First-principles data

At the HSE06 level, a L21 GdInPd₂(110) slab (9.5 Å film) shows a work function of 3.27 eV. At the PBEsol level, a HgMgTlY(110) slab (F-43m) (12.7 Å film) shows a work function of 3.92 eV. According to PBEsol, a (001) thin film of Ag₄Cu₅ (about 12 Å thick ({531} on the underlying cubic axes), with Pt for the outermost Ag) has a work function of 4.95 eV.